| formula | case | method | remark | result |
|---|---|---|---|---|
| amorphous HfO2 with 6.7 OH per nm² | reaction C8H11O2Si* + H2O → C8H12O3Si + H* at a full inhibitor layer of trimethoxy(phenyl)silane (bound by SiPh(OMe)3 + H* → SiC8H11O2* + CH4O; 2.5 per nm²), 1.19 nm² cell, gas at 10 Pa | transition-state theory on r2SCAN+rVV10 | this method missed its lab check on layers' densities and losses; a higher saddle may lie on the way; one patch of a glass that a learned potential made; the loss may only thin the layer; with estimated vibrations | log₁₀ of the net reaction rate per surface site (s⁻¹) at 150 °C, side reactions ignored -7.5; log₁₀ of the net reaction rate per surface site (s⁻¹) at 250 °C, side reactions ignored -5.5; log₁₀ of the net reaction rate per surface site (s⁻¹) at 350 °C, side reactions ignored -4.0; log₁₀ of the net reaction rate per surface site (s⁻¹) at 450 °C, side reactions ignored -3.0 |
| amorphous SiO2 surface bearing 4.1 OH groups per nm² | reaction O-[C3H9Si]* + Al(iBu)3 → O-Al(iBu)2* + [C3H9Si]iBu (Al(iBu)3 = triisobutylaluminium) at a full inhibitor layer of (dimethylamino)trimethylsilane (bound by SiMe3(NMe2) + H* → SiC3H9* + C2H7N; 2.8 per nm²), less one molecule per cell,, 1.45 nm² supercell, gas pressure 10 Pa | transition-state theory on HSE06-D3(BJ)//r2SCAN+rVV10 | not checked against measurements; includes a rearrangement of the surface; one patch of a glass that a learned potential made; the slab has a lower form; with estimated vibrations | log₁₀ of the net reaction rate per surface site (s⁻¹) at 150 °C, side reactions ignored -22.3; log₁₀ of the net reaction rate per surface site (s⁻¹) at 250 °C, side reactions ignored -18.8; log₁₀ of the net reaction rate per surface site (s⁻¹) at 350 °C, side reactions ignored -16.4 |